Calculated properties

According to r²SCAN, AuPdMg (No. 8) has a mean Bader basin volume (Mg) of 5.6 Å³, a mean Bader basin volume (Pd) of 21.1 Å³ and a mean Bader basin volume (Au) of 22.1 Å³. According to r²SCAN+rVV10, ZrCe<sub>2</sub>Sr<sub>3</sub>As<sub>6</sub> (No. 12) has a mean Bader basin volume (Sr) of 19.6 Å³, a mean Bader basin volume (Ce) of 20.5 Å³, a mean Bader basin volume (Zr) of 15.2 Å³ and a mean Bader basin volume (As) of 35.1 Å³. According to r²SCAN, Ti<sub>2</sub>PaLi<sub>2</sub>S<sub>6</sub> (No. 12) has a mean Bader basin volume (Li) of 3.8 Å³, a mean Bader basin volume (Pa) of 18.4 Å³, a mean Bader basin volume (Ti) of 10.1 Å³ and a mean Bader basin volume (S) of 28.0 Å³. According to r²SCAN, Sc<sub>2</sub>YK<sub>3</sub>S<sub>6</sub> (No. 12) has a mean Bader basin volume (K) of 20.6 Å³, a mean Bader basin volume (Y) of 14.3 Å³, a mean Bader basin volume (Sc) of 10.4 Å³ and a mean Bader basin volume (S) of 31.8 Å³. According to r²SCAN+rVV10, HfAgKTe<sub>3</sub> (No. 11) has a mean Bader basin volume (K) of 21.7 Å³, a mean Bader basin volume (Ag) of 21.1 Å³, a mean Bader basin volume (Hf) of 15.0 Å³ and a mean Bader basin volume (Te) of 41.3 Å³. At the r²SCAN level, CuGe<sub>3</sub>Se<sub>4</sub> (No. 31) shows a mean Bader basin volume (Cu) of 14.9 Å³, a mean Bader basin volume (Ge) of 19.4 Å³ and a mean Bader basin volume (Se) of 27.6 Å³. According to r²SCAN, Zr5MnBi3 (P-62m) has a mean Bader basin volume (Zr) of 17.7 Å³, a mean Bader basin volume (Mn) of 19.5 Å³ and a mean Bader basin volume (Bi) of 30.9 Å³. At the r²SCAN+rVV10 level, Bi7Sb5 (Cm) shows a mean Bader basin volume (Bi) of 33.0 Å³ and a mean Bader basin volume (Sb) of 34.4 Å³.